Simulation summary

MgAuScSiS4 [P3m1] was studied in r2SCAN+rVV10, where its volume equals 20.4 Å³/atom.
La3NiO4 [P4/mmm] was studied in DFT-r2SCAN, where its volume equals 19.9 Å³/atom.